With HSE, we obtain for the Si_Zr–V_O center in monoclinic ZrO2 (P2_1/c) (charge +1, spin 1/2, on the O site with 3 Zr at a mean 2.09 Å, about C1 symmetry, nucleus: Zr with 6 O at 2.04 to 2.35 Å, 3.82 Å from the atom with the most spin) (remark: hardly checked against measurements for such a metal; this charge is never the stable one; the orbital term is left out, and may be large; the isotropic part lacks core polarization) an axial ⁹¹Zr hyperfine coupling b (A∥ = a + 2b) of -12.0 MHz.
With HSE, we obtain for W on Hf's site next to interstitial H in HfZrO4 (Pc) (polar orthorhombic phase, Hf and Zr in alternate (001) planes, charge 0, spin 1/2, about C1 symmetry, nucleus: Zr with 7 O at 2.04 to 2.26 Å, 3.49 Å from the atom with the most spin) (remark: hardly checked against measurements for such a metal; the isotropic part lacks core polarization) an axial ⁹¹Zr hyperfine coupling b (A∥ = a + 2b) of 0.40 MHz.
With r2SCAN on HSE06 geometries, we obtain for the N_O–Zr_Al center in corundum (Al2O3) (charge +1, spin 1/2, about C1 symmetry, nucleus: Zr with 5 O at 1.97 to 2.17 Å and 1 N at 2.18 Å, part of the defect, 2.18 Å from the atom with the most spin) (remark: the isotropic part lacks core polarization; in a test radical the isotropic part was over 25% off the all-electron value) an axial ⁹¹Zr hyperfine coupling b (A∥ = a + 2b) of -12.0 MHz.
Calculations on the Si_Al–Zr_Al center in 2H-AlN (charge 0, spin 1, about C1 symmetry, nucleus: Zr with 5 N at 2.12 to 2.67 Å, part of the defect and with the most spin) with PBEsol on HSE06 geometries (remark: hardly checked against measurements for such a metal; the orbital term is left out, and may be large; the isotropic part lacks core polarization) yield an axial ⁹¹Zr hyperfine coupling b (A∥ = a + 2b) of -6.64 MHz.